compound  space group  system  functional  remark  near-Fermi-level density of states (DOS, window half-width ≈ 0.4 eV) [states/eV per atom]
LiLaBi2O7  I-4m2  +1.8% shear strain between [100] and [001]  PBE  doubtful  0.164